PET-MAD-S 1.6 (machine-learned potential) gives Cs6ZnSnS6 in Cm (remark: without LO-TO splitting) a highest zone-center phonon frequency of 347 cm⁻¹.